## PtAlIn3Ga [I212121]
DFT-PBEsol results
bulk modulus: 74 GPa

## Ba$_{4}$Sr$_{2}$N$_{3}$H$_{3}$ [C2/m]
DFT-PBEsol results
bulk modulus: 37 GPa

## WMoCrC$_{3}$ [Amm2]
DFT-PBEsol results
remark: doubtful: it relaxed to a cell whose proportions differ from the given one's by over 8%
bulk modulus: 374 GPa

## Y6NiSi2 [P-62m]
DFT-r2SCAN results
bulk modulus: 65 GPa

## CdZnS2 [I-42d]
vdW-DF-cx results
bulk modulus: 66 GPa

## ZrV$_{5}$Ir$_{2}$ [P-4m2]
PET-MAD-S 1.6 (machine-learned potential) results
bulk modulus: 189 GPa

## OsTlO$_{3}$ [R-3]
DFT-PBEsol results
bulk modulus: 37 GPa

## Nb$_{2}$Mo$_{2}$AlC$_{3}$ [P6$_{3}$/mmc]
SevenNet-l3i5 (machine-learned potential) results
bulk modulus: 195 GPa

## V$_{2}$Fe [P-3m1]
PET-OMat-S (machine-learned potential) results
bulk modulus: 197 GPa

## Ni$_{8}$CuAu [C2/m]
EAM (force field) results
bulk modulus: 161 GPa

## CaMg$_{5}$Cu$_{2}$ [Immm]
DFT-r2SCAN results
bulk modulus: 44 GPa

## PdNiCuIn$_{2}$ [P3m1]
DFT-PBEsol results
bulk modulus: 121 GPa

## Sc$_{3}$InSi$_{4}$O$_{14}$ [R-3m]
DFT-r2SCAN results
bulk modulus: 266 GPa

## SrLa$_{2}$S$_{2}$F$_{4}$ [I4/mmm]
SevenNet-l3i5 (machine-learned potential) results
bulk modulus: 86 GPa

## InB3N4 [P3m1]
MACE-MPA-0 (machine-learned potential) results
remark: doubtful: it relaxed to a cell whose proportions differ from the given one's by over 8%
bulk modulus: 217 GPa

## Y$_{5}$ScGa$_{2}$O$_{2}$ [Amm2]
MACE-MPA-0 (machine-learned potential) results
bulk modulus: 74 GPa